Calculated properties

At the r²SCAN+rVV10 level, AgBaS3Tb (C2/m) shows an effective electron mass in the b direction of 0.33 m₀, an electron mass parallel to the c-axis of 0.38 m₀ and a me* (⊥ bc) of 1.0 m₀.
According to r2SCAN, F6RbSrZn (Imma) has an electron mass parallel to the c-axis of 7.4 m₀ and an effective electron mass in the b direction of 26 m₀.
According to r2SCAN, Cs2O6PuRb3 (C2/m) has an electron effective mass me* at 6° to [10−1] of 15 m₀, a [101]-direction electron mass of 26 m₀ and an effective electron mass in the b direction of 31 m₀.
At the r2SCAN level, Cu2ZnSiS4 (copper zinc silicon sulfide) (Pmn21) shows an electron effective mass along the a axis of 0.21 m₀, an electron mass parallel to the c-axis of 0.30 m₀ and an effective electron mass in the b direction of 0.36 m₀.